First-principles data

## bare monoclinic HfO2(001), surface Hf atom (bonded to 5 O, and to 2 F of the adsorbate; 1.2 Å below the adsorbate-free surface's top heavy atom) beside reacted WF6 (split into F5OW (with O from the slab, on Hf) and F (on Hf)), coverage 0.95 per nm²
r²SCAN on r²SCAN+rVV10 geometries results
remark: the surface is metastable, as it has a lower form; other products may be lower
Bader charge of Hf (ground state): 2.67 e
Bader charge of Hf (with the core hole, counting its charge): 2.83 e

## bare (0001) surface of α-Al2O3, Si atom (bonded to H and 3 N) of intact adsorbed SiH(NMe2)3, coverage 0.73 per nm²
HSE06 ΔSCF on r²SCAN+rVV10 geometries results
remark: its lab check passed, but had no case like this
core-level Si 2p3/2 binding energy (from the vacuum level of the adsorbate-free surface, calibrated to one measured line): 108.07 eV

## amorphous InGaZnO4 with a low mass density of 4.75 g cm⁻³, Ga atom (bonded to 4 O; 3.14 Å from the defect) at interstitial H (charge -1; as a hydroxyl; nearest metals In at 2.6 Å, Zn at 2.7 Å, In at 2.7 Å, Ga at 3.0 Å and Ga at 3.1 Å)
r²SCAN results
remark: such values missed their lab check; a learned potential made the glass; metals trap two of the electrons, and in HSE06 such forms are almost never as stable as charge +1
quadrupole coupling C_Q of ⁷¹Ga: 28.2 MHz
field-gradient asymmetry η: 0.41

## the reaction CH3C(O)2CHC(CH3)O* + O* → CH3C(O)2CHC(CH2)O* + OH* on Ru(10-15)
r²SCAN+rVV10//rev-vdW-DF2 results
remark: not checked against measurements
reaction energy (each species adsorbed separately): -0.37 eV

## decomposition of adsorbed BH2N(CH3)2 to adsorbed N(CH3)2 and adsorbed BH2 on the Mo(111) surface
harmonic transition-state theory on rev-vdW-DF2 results
remark: this method missed its lab check on barriers
log10 of the forward rate constant in s⁻¹ (200 °C): 8.0
log10 of the forward rate constant in s⁻¹ (300 °C): 9.0
log10 of the forward rate constant in s⁻¹ (400 °C): 9.7
log10 of the backward rate constant in s⁻¹ (300 °C, per site at unit coverages): 5.1
log10 of the reaction probability per collision from the gas (300 °C): 0.0

## TiSi (Pnma), Ti-Si divacancy
GGA-PBEsol results
remark: the same calculation in r2SCAN missed its lab check on diffusion in compounds
effective formation energy (stoichiometric crystal at 300 °C): 3.99 eV

## reaction Cu(hfac)2* → Cu(CF3C(O)CC(CF3)O)(hfac)* + H* on Al-terminated θ-CuAl2(001) precovered with 3.8 CH3 per nm², 1.83 nm² cell, hfac: hexafluoroacetylacetonate
RPBE//rev-vdW-DF2 results
remark: the surface itself rearranges; it may split as it lands; the search may have missed a lower arrangement of the layer
activation barrier from the adsorbed reactant: 2.86 eV

## clean TiN(100) surface, tetrakis(dimethylamido)zirconium adsorbed on a full inhibitor layer of acetylacetone (enol) (bound by Hacac → C5H7O2* + ½ H2; 3.4 per nm²), 1.78 nm² cell
r²SCAN+rVV10 results
remark: its electronic state is in doubt
shortest distance from the molecule's Zr to an inhibitor's H: 3.28 Å
height of the precursor's Zr above the undisturbed layer's top heavy atom: 3.8 Å
net Bader charge of the adsorbed molecule: 0.01 e